DFT results

| compound | symmetry | theory | remark | formation energy [eV per atom] |
|---|---|---|---|---|
| ordered RhSn1.5Ge0.5 | Fmm2, orthorhombic | PET-OMat-S (machine-learned potential) | - | -0.35 |
| ordered Cd0.2Hg0.4Zn0.4Te | R3m, rhombohedral | r²SCAN+D3(BJ)-ATM | doubtful: it includes the strain energy of another functional's geometry | -0.37 |
| TiPtAu | P4/nmm, tetragonal | DFT-PBEsol | - | -0.75 |
| SrLiBi | I41md, tetragonal | r²SCAN+D3(BJ) | - | -0.92 |
| Sr3NF3 | P21/m | DFT (LDA) | doubtful: it includes the strain energy of another functional's geometry | -2.97 |
| Sc3Y2N5 | I4/mmm, tetragonal | DFT (LDA) | - | -2.43 |
| ordered Sn0.25Ge0.75O2 | Immm, orthorhombic | DFT-PBEsol | - | -1.71 |
| GaAl5Sb3As3 | P3m1 | mBEEF | - | -0.39 |
| Cu3MoAs2 | P-4m2, tetragonal | PET-OMat-S (machine-learned potential) | - | 0.04 |
| HfSiGe2O8 | Cmm2, orthorhombic | r²SCAN+rVV10 | doubtful: it includes the strain energy of another functional's geometry | -2.53 |
| ordered MgTe0.25Se0.75 | P63mc, hexagonal | DFT-PBEsol | - | -1.11 |
| Na2MgSbH | P4/mmm, tetragonal | SCAN | - | -0.36 |
| Ca4PbO5 | I4/m, tetragonal | r²SCAN+rVV10 | doubtful: it includes the strain energy of another functional's geometry | -2.87 |
| HfGa2 | Cmcm, orthorhombic | TM | - | -0.47 |
| V2Pt3 | I4/mmm, tetragonal | optB86b-vdW | - | -0.56 |
| Sn3InN | Pm-3m, cubic | MACE-MPA-0 (machine-learned potential) | - | 0.50 |
| MoGeSi | C2/m | SevenNet-l3i5 (machine-learned potential) | - | -0.30 |
| ZrCuPdAl | F-43m | DFT-PBEsol | - | -0.61 |
| ordered Zr0.5Ti0.5VSi | P4mm, tetragonal | RPA@r²SCAN | - | -0.68 |
| Be2AuGaSe4 | I-42m, tetragonal | MACE-MPA-0+D3(BJ) (machine-learned potential) | - | -0.50 |
| LiAuH2 | R-3m | DFT-PBEsol | - | -0.27 |
| Ta3Ga | P4/mmm | PET-OMAD-S (machine-learned potential) | - | -0.16 |
| AuRh3 | P-6m2 | DFT-PBEsol | - | 0.15 |
| B5P4Sb | Imm2, orthorhombic | PET-OMAD-S (machine-learned potential) | - | -0.23 |
| CdAlInS4 | I-4 | hybrid DFT (HSE06) | - | -0.83 |
| VGa | Cmcm, orthorhombic | DFT (LDA) | doubtful: it includes the strain energy of another functional's geometry | -0.15 |
| ordered Cs2PtSTe0.5Se0.5 | Cm, monoclinic | hybrid DFT (HSE06) | - | -1.01 |
| Rh2Cu3 | R-3m, rhombohedral | PET-MAD-S 1.6 (machine-learned potential) | - | 0.05 |
| ordered Mg0.125Cd0.875S | P3m1, trigonal | rSCAN | doubtful: it includes the strain energy of another functional's geometry | -0.90 |
| Hf2AuC | R3m, rhombohedral | hybrid DFT (HSE06) | - | -0.71 |
| TiTaMo2 | F-43m, cubic | DFT-PBEsol | - | -0.07 |
| Cr3N | P6322, hexagonal | revTPSS | doubtful: it includes the strain energy of another functional's geometry | -0.20 |